Computed values

When the (101̄4) surface plane of PbHgS₂ in R3̄m is calculated with r2SCAN+rVV10, the surface energy per unit area is 0.37 J m-2.
When the (110) surface of Zr4Pt5Sn4 in P-43m is calculated with r²SCAN, the surface energy per unit area is 1.48 J m-2.